Within r2SCAN+rVV10, tetragonal SrTiO₃(001), SrO-ended, hydroxylated and restructured, bearing OH bridged between two Sr as well as lattice OH, with 6.6 HF nm⁻² adsorbed (periodic surface cell, 1.21 nm² in area) (remark: a rebuilt layer, which a real surface needn't reach; from a provisional projection) is found to have a mean ICOHP of the intact back bonds to O before the modification (surface Ti bonded to 1 F of the added atoms) of -4.83 eV and a mean ICOHP of the intact back bonds to O after the modification (surface Ti bonded to 1 F of the added atoms) of -4.97 eV.

Within r2SCAN+rVV10, the (11̄02) surface of α-Al₂O₃ with 6.6 HBr per nm² adsorbed on the clean surface (periodic surface cell, 1.22 nm² in area) (remark: a rebuilt layer, which a real surface needn't reach; from a provisional projection) is found to have a mean ICOHP of the intact back bonds to O before the modification (surface Al bonded to 1 Br of the added atoms) of -5.00 eV and a mean ICOHP of the intact back bonds to O after the modification (surface Al bonded to 1 Br of the added atoms) of -4.29 eV.

Within r2SCAN+rVV10, initially bare anatase TiO2(001), after adsorbing 10.9 HF per nm² (1.28 nm² cell) (remark: a rebuilt layer, which a real surface needn't reach; from a provisional projection; the starting surface has a lower form) is found to have a mean ICOHP of the intact back bonds to O before the modification (surface Ti bonded to 1 F of the added atoms) of -4.50 eV and a mean ICOHP of the intact back bonds to O after the modification (surface Ti bonded to 1 F of the added atoms) of -4.61 eV.